Calculated properties

Task: estimate the DFT (PBEsol) result for Zr$_{2}$SnPt (C2/m, monoclinic) (SL with (m, n) = (4, 4)).
Answer: E$_{form}$ -0.77 eV atom⁻¹

Q: What does HSE06 hybrid DFT give for ZrTl$_{3}$Cd$_{3}$ (R3m, rhombohedral) (SL with (m, n) = (2, 2))?
A: The mean atomic volume is 25.6 A^3/atom.

Q: What does DFT (PBEsol) give for Ba2Cu2BiAs (P-3m1) (2 + 2 superlattice)?
A: The mean atomic volume is 27.2 A^3/atom.

Task: estimate the TASK result for LuVCo4 (F-43m).
Answer: mean density of states in a window of roughly ±0.4 eV centred on E$_{F}$ 1.119 states/eV per atom, spin polarization ratio near the Fermi energy -18.92 % and highest spin magnetic moment among all atomic sites 2.158 Bohr magnetons

Task: estimate the DFT (PBEsol) result for Ba$_{2}$HgSn (P4/mmm, tetragonal).
Answer: mean density of states in a window of roughly ±0.4 eV centred on E$_{F}$ 0.663 states/eV per atom

Task: estimate the HSE06+D3(BJ) result for MnCrS$_{4}$ (P$\bar{6}$m2, hexagonal) (SL with (m, n) = (1, 1)).
Answer: net spin moment 0.45 Bohr magnetons per atom

Q: What does r2SCAN meta-GGA give for MgMnMo$_{2}$O$_{8}$ (P2, monoclinic) (SL with (m, n) = (1, 1))?
A: The mean interatomic distance between magnesium and its 6 nearest neighbouring atoms is 2.099 Å and the mean interatomic distance between manganese and its 6 nearest neighbouring atoms is 2.117 Å.

Q: What does PET-OMAD-S (machine-learned potential) give for ZnCdTaN₃ (Cm) (1 + 1 superlattice)?
A: The E$_{form}$ is -0.46 eV atom⁻¹.